DFT results

Compound	Case	Theory	Remark	Binding energy E_b of the germanium 3d5/2 level with respect to the vacuum level of the surface without adsorbates (calibrated to one measured line) [eV]	E_B(Ge 3d5/2) − E_B(substrate Ge 3d5/2) [eV]
clean Ge(100)-p(2×2) surface with asymmetric dimers	surface Ge atom (bonded to 3 Ge, and to N of the adsorbate; 0.5 Å below the adsorbate-free surface's top heavy atom; one of 3 alike) beside the adsorbed product of the step Sn(NMe2)4 → Sn(NMe2)3* + NMe2*, coverage 0.78 per nm²	HSE06 ΔSCF on r2SCAN+rVV10 geometries	its lab check passed, but had no case like this; a 3p hole stands in for the 3d one; the product may have lower forms	34.23	0.41